According to r²SCAN+rVV10, rhombohedral RbLuSe2 (R-3m) has an rms displacement of Rb along c at 298 K of 0.112 Å, an rms vibrational amplitude of rubidium in a direction perpendicular to c at 298 K of 0.131 Å, an rms displacement of Lu along c at 298 K of 0.096 Å, an rms vibrational amplitude of lutetium in a direction perpendicular to c at 298 K of 0.088 Å, an rms displacement of Se along c at 298 K of 0.093 Å and an rms vibrational amplitude of selenium in a direction perpendicular to c at 298 K of 0.093 Å. At the r²SCAN level, rhombohedral Sr6CaHf(BO3)6 (R-3) shows an rms displacement of Sr along c at 298 K of 0.089 Å, an rms vibrational amplitude of strontium in a direction perpendicular to c at 298 K of 0.092 Å, an rms displacement of Ca along c at 298 K of 0.080 Å, an rms vibrational amplitude of calcium in a direction perpendicular to c at 298 K of 0.084 Å, an rms displacement of Hf along c at 298 K of 0.062 Å and an rms vibrational amplitude of hafnium in a direction perpendicular to c at 298 K of 0.069 Å. According to r²SCAN, tetragonal HfNi2Si2 (I4/mmm) has an rms displacement of Hf along c at 298 K of 0.072 Å, an rms vibrational amplitude of hafnium in a direction perpendicular to c at 298 K of 0.066 Å, an rms displacement of Ni along c at 298 K of 0.077 Å, an rms vibrational amplitude of nickel in a direction perpendicular to c at 298 K of 0.066 Å, an rms displacement of Si along c at 298 K of 0.065 Å and an rms vibrational amplitude of silicon in a direction perpendicular to c at 298 K of 0.068 Å. According to r²SCAN, Ba3Ga3NbSi2O14 (P321) has an rms displacement of Ba along c at 298 K of 0.088 Å, an rms vibrational amplitude of barium in a direction perpendicular to c at 298 K of 0.085 Å, an rms displacement of Ga along c at 298 K of 0.071 Å, an rms vibrational amplitude of gallium in a direction perpendicular to c at 298 K of 0.074 Å, an rms displacement of Nb along c at 298 K of 0.067 Å and an rms vibrational amplitude of niobium in a direction perpendicular to c at 298 K of 0.073 Å. According to r²SCAN, CuAlTeS (Cc) has a Cu rms displacement from equilibrium along a, ⟨u_a²⟩^(1/2), at 298 K of 0.123 Å, a root mean square displacement (RMSD) of Cu along the crystallographic b axis at 298 K of 0.125 Å, an rms displacement of Cu along c at 298 K of 0.121 Å, an Al rms displacement from equilibrium along a, ⟨u_a²⟩^(1/2), at 298 K of 0.096 Å, a root mean square displacement (RMSD) of Al along the crystallographic b axis at 298 K of 0.098 Å and an rms displacement of Al along c at 298 K of 0.093 Å. According to r²SCAN, Eu5Ru2O12 (C2/m) has a Eu rms displacement from equilibrium along a, ⟨u_a²⟩^(1/2), at 298 K of 0.064 Å, a root mean square displacement (RMSD) of Eu along the crystallographic b axis at 298 K of 0.069 Å, an rms displacement of Eu along c at 298 K of 0.066 Å, a Ru rms displacement from equilibrium along a, ⟨u_a²⟩^(1/2), at 298 K of 0.057 Å, a root mean square displacement (RMSD) of Ru along the crystallographic b axis at 298 K of 0.060 Å and an rms displacement of Ru along c at 298 K of 0.063 Å. According to r²SCAN+rVV10, MgHgCd2S4 (I-42m) has an rms displacement of Mg along c at 298 K of 0.121 Å, an rms vibrational amplitude of magnesium in a direction perpendicular to c at 298 K of 0.124 Å, an rms displacement of Hg along c at 298 K of 0.163 Å, an rms vibrational amplitude of mercury in a direction perpendicular to c at 298 K of 0.161 Å, an rms displacement of Cd along c at 298 K of 0.135 Å and an rms vibrational amplitude of cadmium in a direction perpendicular to c at 298 K of 0.136 Å. According to r²SCAN, orthorhombic AgCuVO4 (Pnma) has a V rms displacement from equilibrium along a, ⟨u_a²⟩^(1/2), at 298 K of 0.074 Å, a root mean square displacement (RMSD) of V along the crystallographic b axis at 298 K of 0.085 Å, an rms displacement of V along c at 298 K of 0.083 Å, an O rms displacement from equilibrium along a, ⟨u_a²⟩^(1/2), at 298 K of 0.108 Å, a root mean square displacement (RMSD) of O along the crystallographic b axis at 298 K of 0.111 Å and an rms displacement of O along c at 298 K of 0.109 Å. According to r²SCAN, rhombohedral LaGaO3 (R-3c) has an rms displacement of La along c at 298 K of 0.075 Å, an rms vibrational amplitude of lanthanum in a direction perpendicular to c at 298 K of 0.070 Å, an rms displacement of Ga along c at 298 K of 0.058 Å, an rms vibrational amplitude of gallium in a direction perpendicular to c at 298 K of 0.058 Å, an rms displacement of O along c at 298 K of 0.096 Å and an rms vibrational amplitude of oxygen in a direction perpendicular to c at 298 K of 0.084 Å. At the r²SCAN+rVV10 level, Sr2Ca3As4 (P21/c) shows a Sr rms displacement from equilibrium along a, ⟨u_a²⟩^(1/2), at 298 K of 0.113 Å, a root mean square displacement (RMSD) of Sr along the crystallographic b axis at 298 K of 0.106 Å, an rms displacement of Sr along c at 298 K of 0.102 Å, a Ca rms displacement from equilibrium along a, ⟨u_a²⟩^(1/2), at 298 K of 0.103 Å, a root mean square displacement (RMSD) of Ca along the crystallographic b axis at 298 K of 0.100 Å and an rms displacement of Ca along c at 298 K of 0.105 Å. At the r²SCAN level, hexagonal Cu6GeNbS8 (P63mc) shows an rms displacement of Cu along c at 298 K of 0.115 Å, an rms vibrational amplitude of copper in a direction perpendicular to c at 298 K of 0.119 Å, an rms displacement of Ge along c at 298 K of 0.085 Å, an rms vibrational amplitude of germanium in a direction perpendicular to c at 298 K of 0.090 Å, an rms displacement of Nb along c at 298 K of 0.082 Å and an rms vibrational amplitude of niobium in a direction perpendicular to c at 298 K of 0.086 Å. According to r²SCAN, tetragonal DyCu4Al8 (I4/mmm) has an rms displacement of Dy along c at 298 K of 0.070 Å, an rms vibrational amplitude of dysprosium in a direction perpendicular to c at 298 K of 0.067 Å, an rms displacement of Cu along c at 298 K of 0.077 Å, an rms vibrational amplitude of copper in a direction perpendicular to c at 298 K of 0.086 Å, an rms displacement of Al along c at 298 K of 0.085 Å and an rms vibrational amplitude of aluminum in a direction perpendicular to c at 298 K of 0.076 Å. According to r²SCAN, orthorhombic Cu2RhF6 (Pnnm) has a Cu rms displacement from equilibrium along a, ⟨u_a²⟩^(1/2), at 298 K of 0.124 Å, a root mean square displacement (RMSD) of Cu along the crystallographic b axis at 298 K of 0.105 Å, an rms displacement of Cu along c at 298 K of 0.091 Å, a Rh rms displacement from equilibrium along a, ⟨u_a²⟩^(1/2), at 298 K of 0.103 Å, a root mean square displacement (RMSD) of Rh along the crystallographic b axis at 298 K of 0.084 Å and an rms displacement of Rh along c at 298 K of 0.081 Å. At the r²SCAN level, tetragonal NdB4 (P4/mbm) shows an rms displacement of Nd along c at 298 K of 0.060 Å, an rms vibrational amplitude of neodymium in a direction perpendicular to c at 298 K of 0.055 Å, an rms displacement of B along c at 298 K of 0.063 Å and an rms vibrational amplitude of boron in a direction perpendicular to c at 298 K of 0.060 Å. According to r²SCAN+U, trigonal NiGeF6 (P-31c) has an rms displacement of Ni along c at 298 K of 0.074 Å, an rms vibrational amplitude of nickel in a direction perpendicular to c at 298 K of 0.079 Å, an rms displacement of Ge along c at 298 K of 0.066 Å, an rms vibrational amplitude of germanium in a direction perpendicular to c at 298 K of 0.071 Å, an rms displacement of F along c at 298 K of 0.096 Å and an rms vibrational amplitude of fluorine in a direction perpendicular to c at 298 K of 0.095 Å. According to r²SCAN, orthorhombic BaCaSn (Pnma) has a Ba rms displacement from equilibrium along a, ⟨u_a²⟩^(1/2), at 298 K of 0.124 Å, a root mean square displacement (RMSD) of Ba along the crystallographic b axis at 298 K of 0.128 Å, an rms displacement of Ba along c at 298 K of 0.128 Å, a Ca rms displacement from equilibrium along a, ⟨u_a²⟩^(1/2), at 298 K of 0.122 Å, a root mean square displacement (RMSD) of Ca along the crystallographic b axis at 298 K of 0.114 Å and an rms displacement of Ca along c at 298 K of 0.118 Å.